Calculated properties

tetragonal BaCoCl4 (I4_1/amd) / r²SCAN+U+rVV10 / density-of-states mass of conduction electrons 24 m0 / effective density of states at the conduction band edge at 300 K 2.9e+21 per cm³ / gap to the next-higher conduction band in the same spin channel 0.00 eV / hole eff. mass 15 m0 / DOS effective mass m*_DOS (holes) 13 m0 / effective density of states at the valence band edge at 300 K 1.2e+21 per cm³
monoclinic Sr8Mn3N9 (P2_1/c) / r2SCAN / density-of-states mass of conduction electrons 7.4 m0 / effective density of states at the conduction band edge at 300 K 5.1e+20 per cm³ / gap to the next-higher conduction band in the same spin channel 0.00 eV / hole eff. mass 3.7 m0 / DOS effective mass m*_DOS (holes) 3.8 m0 / effective density of states at the valence band edge at 300 K 1.9e+20 per cm³
PbGe(BO3)2 (R-3) / r2SCAN / density-of-states mass of conduction electrons 0.61 m0 / effective density of states at the conduction band edge at 300 K 1.2e+19 per cm³ / energy separation to the next conduction band 1.03 eV / hole eff. mass 1.9 m0 / DOS effective mass m*_DOS (holes) 7.7 m0 / effective density of states at the valence band edge at 300 K 5.4e+20 per cm³
monoclinic K3US4 (P2/c) / r²SCAN+rVV10 / density-of-states mass of conduction electrons 19 m0 / effective density of states at the conduction band edge at 300 K 2.1e+21 per cm³ / gap to the next-higher conduction band in the same spin channel 0.08 eV / DOS effective mass m*_DOS (holes) 26 m0 / effective density of states at the valence band edge at 300 K 3.3e+21 per cm³ / VB1–VB2 splitting in the spin channel of the VBM 0.54 eV
orthorhombic VOF3 (P2_12_12_1) / r²SCAN+rVV10 / density-of-states mass of conduction electrons 25 m0 / effective density of states at the conduction band edge at 300 K 3.1e+21 per cm³ / energy separation to the next conduction band 0.00 eV / hole eff. mass 5.8 m0 / DOS effective mass m*_DOS (holes) 5.7 m0 / effective density of states at the valence band edge at 300 K 3.4e+20 per cm³
orthorhombic C6H3ClN2O4 (P2_12_12_1) / r²SCAN+rVV10 / density-of-states mass of conduction electrons 7.5 m0 / effective density of states at the conduction band edge at 300 K 5.1e+20 per cm³ / energy separation to the next conduction band 0.00 eV / hole eff. mass 2.5 m0 / DOS effective mass m*_DOS (holes) 2.6 m0 / effective density of states at the valence band edge at 300 K 1.1e+20 per cm³
cubic Fr2RbAmCl6 (Fm-3m) / r²SCAN+rVV10 / density-of-states mass of conduction electrons 5.7 m0 / effective density of states at the conduction band edge at 300 K 3.4e+20 per cm³ / gap to the next-higher conduction band in the same spin channel 2.77 eV / energy separation to the opposite-spin conduction band minimum 2.55 eV / hole eff. mass 34 m0 / DOS effective mass m*_DOS (holes) 13 m0
RhOF (P21) / r2SCAN / density-of-states mass of conduction electrons 4.2 m0 / effective density of states at the conduction band edge at 300 K 2.1e+20 per cm³ / gap to the next-higher conduction band in the same spin channel 0.00 eV / hole eff. mass 2.7 m0 / DOS effective mass m*_DOS (holes) 4.0 m0 / effective density of states at the valence band edge at 300 K 2e+20 per cm³
PbMnSn2Cl8 (P-1) / r²SCAN+U+rVV10 / density-of-states mass of conduction electrons 3.6 m0 / effective density of states at the conduction band edge at 300 K 1.7e+20 per cm³ / gap to the next-higher conduction band in the same spin channel 0.01 eV / hole eff. mass 1.8 m0 / DOS effective mass m*_DOS (holes) 2.5 m0 / effective density of states at the valence band edge at 300 K 9.9e+19 per cm³
orthorhombic LiSr2PaS5 (Cmc2_1) / r²SCAN+rVV10 / density-of-states mass of conduction electrons 15 m0 / effective density of states at the conduction band edge at 300 K 1.5e+21 per cm³ / energy separation to the next conduction band 0.00 eV / hole eff. mass 3.9 m0 / DOS effective mass m*_DOS (holes) 6.1 m0 / effective density of states at the valence band edge at 300 K 3.8e+20 per cm³
tetragonal RaVSi2O7 (I4/mmm) / r²SCAN+U / density-of-states mass of conduction electrons 25 m0 / effective density of states at the conduction band edge at 300 K 3.2e+21 per cm³ / gap to the next-higher conduction band in the same spin channel 0.00 eV / hole eff. mass 10 m0 / DOS effective mass m*_DOS (holes) 8.5 m0 / effective density of states at the valence band edge at 300 K 6.2e+20 per cm³
lanarkite-type Pb2O(SeO4) / r2SCAN / density-of-states mass of conduction electrons 0.93 m0 / effective density of states at the conduction band edge at 300 K 2.2e+19 per cm³ / energy separation to the next conduction band 0.32 eV / hole eff. mass 2.0 m0 / DOS effective mass m*_DOS (holes) 3.3 m0 / effective density of states at the valence band edge at 300 K 1.5e+20 per cm³
triclinic C13H7ClN2O2 (P-1) / r²SCAN+rVV10 / density-of-states mass of conduction electrons 7.7 m0 / effective density of states at the conduction band edge at 300 K 5.3e+20 per cm³ / energy separation to the next conduction band 0.07 eV / hole eff. mass 4.6 m0 / DOS effective mass m*_DOS (holes) 6.5 m0 / effective density of states at the valence band edge at 300 K 4.1e+20 per cm³
CsCuNpSe3 (Cmcm) / r²SCAN+rVV10 / density-of-states mass of conduction electrons 5.6 m0 / effective density of states at the conduction band edge at 300 K 3.3e+20 per cm³ / gap to the next-higher conduction band in the same spin channel 0.00 eV / hole eff. mass 1.6 m0 / DOS effective mass m*_DOS (holes) 3.8 m0 / effective density of states at the valence band edge at 300 K 1.9e+20 per cm³
LiFe2Cl6 (C2) / r²SCAN+U+rVV10 / density-of-states mass of conduction electrons 14 m0 / effective density of states at the conduction band edge at 300 K 1.2e+21 per cm³ / gap to the next-higher conduction band in the same spin channel 0.02 eV / hole eff. mass 34 m0 / DOS effective mass m*_DOS (holes) 16 m0 / effective density of states at the valence band edge at 300 K 1.6e+21 per cm³
tetragonal Ba3Cu2Fe2O5Se2 (I4/mmm) / r2SCAN / density-of-states mass of conduction electrons 19 m0 / effective density of states at the conduction band edge at 300 K 2.1e+21 per cm³ / gap to the next-higher conduction band in the same spin channel 0.00 eV / hole eff. mass 1.0 m0 / DOS effective mass m*_DOS (holes) 3.0 m0 / effective density of states at the valence band edge at 300 K 1.3e+20 per cm³
monoclinic C6H4N2O2S (P2_1/c) / r²SCAN+rVV10 / density-of-states mass of conduction electrons 11 m0 / effective density of states at the conduction band edge at 300 K 9.3e+20 per cm³ / energy separation to the next conduction band 0.00 eV / hole eff. mass 5.6 m0 / DOS effective mass m*_DOS (holes) 5.5 m0 / effective density of states at the valence band edge at 300 K 3.2e+20 per cm³
tetragonal BaPtCm2O5 (P4/mbm) / r2SCAN / density-of-states mass of conduction electrons 4.7 m0 / effective density of states at the conduction band edge at 300 K 2.6e+20 per cm³ / gap to the next-higher conduction band in the same spin channel 0.00 eV / hole eff. mass 5.5 m0 / DOS effective mass m*_DOS (holes) 15 m0 / effective density of states at the valence band edge at 300 K 1.4e+21 per cm³
Ta3SeBr4Cl3 (P3m1) / r²SCAN+rVV10 / density-of-states mass of conduction electrons 5.1 m0 / effective density of states at the conduction band edge at 300 K 2.9e+20 per cm³ / energy separation to the next conduction band 0.96 eV / hole eff. mass 8.0 m0 / DOS effective mass m*_DOS (holes) 11 m0 / effective density of states at the valence band edge at 300 K 8.6e+20 per cm³
triclinic C13H8BrN3O (P-1) / r²SCAN+rVV10 / density-of-states mass of conduction electrons 5.7 m0 / effective density of states at the conduction band edge at 300 K 3.4e+20 per cm³ / energy separation to the next conduction band 0.09 eV / hole eff. mass 3.4 m0 / DOS effective mass m*_DOS (holes) 9.3 m0 / effective density of states at the valence band edge at 300 K 7.1e+20 per cm³
orthorhombic TlPSe2S (Immm) / r²SCAN+rVV10 / density-of-states mass of conduction electrons 2.4 m0 / effective density of states at the conduction band edge at 300 K 9.6e+19 per cm³ / energy separation to the next conduction band 0.33 eV / hole eff. mass 1.0 m0 / DOS effective mass m*_DOS (holes) 3.3 m0 / effective density of states at the valence band edge at 300 K 1.5e+20 per cm³
CsZnPuTe3 (Cmcm) / r²SCAN+rVV10 / density-of-states mass of conduction electrons 4.7 m0 / effective density of states at the conduction band edge at 300 K 2.6e+20 per cm³ / gap to the next-higher conduction band in the same spin channel 0.02 eV / energy separation to the opposite-spin conduction band minimum 1.10 eV / hole eff. mass 0.51 m0 / DOS effective mass m*_DOS (holes) 0.48 m0
monoclinic Na2LiNp3Se6 (C2/m) / r²SCAN+rVV10 / density-of-states mass of conduction electrons 0.67 m0 / effective density of states at the conduction band edge at 300 K 1.4e+19 per cm³ / gap to the next-higher conduction band in the same spin channel 0.24 eV / energy separation to the opposite-spin conduction band minimum 0.60 eV / hole eff. mass 1.5 m0 / DOS effective mass m*_DOS (holes) 1.5 m0
cubic Li4InF7 (F-43m) / r2SCAN / density-of-states mass of conduction electrons 0.73 m0 / effective density of states at the conduction band edge at 300 K 1.6e+19 per cm³ / energy separation to the next conduction band 4.00 eV / hole eff. mass 13 m0 / DOS effective mass m*_DOS (holes) 24 m0 / effective density of states at the valence band edge at 300 K 2.9e+21 per cm³
monoclinic CsNbO3 (P2_1/c) / r2SCAN / density-of-states mass of conduction electrons 6.2 m0 / effective density of states at the conduction band edge at 300 K 3.8e+20 per cm³ / energy separation to the next conduction band 0.00 eV / hole eff. mass 6.9 m0 / DOS effective mass m*_DOS (holes) 8.0 m0 / effective density of states at the valence band edge at 300 K 5.7e+20 per cm³
triclinic Nb(AsF6)F4 (P-1) / r²SCAN+rVV10 / density-of-states mass of conduction electrons 12 m0 / effective density of states at the conduction band edge at 300 K 1.1e+21 per cm³ / energy separation to the next conduction band 0.01 eV / DOS effective mass m*_DOS (holes) 29 m0 / effective density of states at the valence band edge at 300 K 3.9e+21 per cm³ / energy offset between the first and second valence bands 0.00 eV
monoclinic PrSmBr5 (P2_1/m) / r²SCAN+rVV10 / density-of-states mass of conduction electrons 2.3 m0 / effective density of states at the conduction band edge at 300 K 8.6e+19 per cm³ / gap to the next-higher conduction band in the same spin channel 0.02 eV / hole eff. mass 8.6 m0 / DOS effective mass m*_DOS (holes) 8.5 m0 / effective density of states at the valence band edge at 300 K 6.2e+20 per cm³
tetragonal Mg30ZnNiO32 (P4/mmm) / r²SCAN+U / density-of-states mass of conduction electrons 17 m0 / effective density of states at the conduction band edge at 300 K 1.7e+21 per cm³ / gap to the next-higher conduction band in the same spin channel 0.00 eV / energy separation to the opposite-spin conduction band minimum 0.64 eV / hole eff. mass 3.7 m0 / DOS effective mass m*_DOS (holes) 3.1 m0
TmWO4Cl (P-1) / r2SCAN / density-of-states mass of conduction electrons 1.7 m0 / effective density of states at the conduction band edge at 300 K 5.6e+19 per cm³ / energy separation to the next conduction band 0.32 eV / hole eff. mass 1.9 m0 / DOS effective mass m*_DOS (holes) 4.8 m0 / effective density of states at the valence band edge at 300 K 2.6e+20 per cm³
rhombohedral Cs3KCdCl6 (R-3c) / r²SCAN+rVV10 / density-of-states mass of conduction electrons 0.53 m0 / effective density of states at the conduction band edge at 300 K 9.6e+18 per cm³ / energy separation to the next conduction band 0.64 eV / hole eff. mass 11 m0 / DOS effective mass m*_DOS (holes) 15 m0 / effective density of states at the valence band edge at 300 K 1.5e+21 per cm³
monoclinic C16H16I2O14Zn2 (C2) / r²SCAN+rVV10 / density-of-states mass of conduction electrons 17 m0 / effective density of states at the conduction band edge at 300 K 1.7e+21 per cm³ / energy separation to the next conduction band 0.19 eV / hole eff. mass 6.8 m0 / DOS effective mass m*_DOS (holes) 5.6 m0 / effective density of states at the valence band edge at 300 K 3.3e+20 per cm³
Li4CrF6 (P21/c) / r²SCAN+U / density-of-states mass of conduction electrons 22 m0 / effective density of states at the conduction band edge at 300 K 2.5e+21 per cm³ / gap to the next-higher conduction band in the same spin channel 1.33 eV / DOS effective mass m*_DOS (holes) 25 m0 / effective density of states at the valence band edge at 300 K 3.2e+21 per cm³ / VB1–VB2 splitting in the spin channel of the VBM 0.91 eV